PET-OMAD-S (machine-learned potential) run on InGa2As2Bi (space group P3m1) finished: GH = 23.72 GPa, aggregate Young's modulus Y (VRH) = 61.46 GPa, C11 = 84.61 GPa, C12 = 34.20 GPa, C13 = 29.42 GPa, C33 = 96.12 GPa
GGA-PBE run on Pt2GeSi (space group P2_1/m) finished: V/N = 16 Å3/atom
HSE run on Tl8C4Te2SeS (space group R3m), (11-20)-plane biaxial strain: +2%, cell clamped out of plane (remark: doubtful: it includes the strain energy of another functional's geometry) finished: strain energy = -25.98 meV/atom
GGA-PBEsol run on HfCo6Ge6 (space group P6/mmm), -2% axial strain in the [11-20] direction finished: electronic DOS in a window of about ±0.4 eV centered on the Fermi energy = 0.700 states/eV per atom, strain energy = 4.719 meV/atom, σ_uniaxial (tensile > 0) = -5.981 GPa
MACE-MPA-0 (machine-learned potential) run on Pd2Ni2SiGe3 (space group Pm) finished: bulk modulus K = 125 GPa
PET-OMAD-S (machine-learned potential) run on Ge2Sb2STe4 (space group Cm) finished: V/N = 29 Å3/atom
GGA-PBE run on In3GaSbAs3 (space group Pm) finished: lowest zone-center optical phonon frequency (negative if imaginary) = 28.68 cm-1
r2SCAN+D3(BJ) run on InGaSSe (space group R3m) finished: theoretical Eg^dir = 0.917 eV
HSE run on MgSnBr6, sheet finished: ionization potential = 8.2 eV
LDA run on HfPtSe2Te2 (space group Pm) (remark: doubtful: it includes the strain energy of another functional's geometry) finished: ΔHf = -0.7 eV per atom
HSE06@PBE run on rhombohedral WS2 finished: theoretical band gap Eg = 1.5 eV [experimental value: optical gap 2.07 eV (3R)]
GGA-PBEsol run on HfWO5 (space group Pm), at 5 GPa finished: V/N = 12 Å3/atom
RPBE run on MoO3 (space group Pna21), +2.25% shear strain between [001] and [010] finished: conduction-band effective mass = 0.45 m0
GGA-PBE run on PbZn2PSb (space group P4mm), pressurized to 1 GPa finished: V/N = 25 Å3/atom
GGA-PBE run on Fe13Mn3 (space group P4/mmm), (001)-plane biaxial strain: +1.5% finished: magnetic moment = 1.9 μB per atom
rev-vdW-DF2 run on AlBN2 (space group R3m), in the SbBN2 lattice finished: mean nearest-neighbor separation = 1.709 Å, average distance from the Al site to its 3 nearest neighbors = 1.731 Å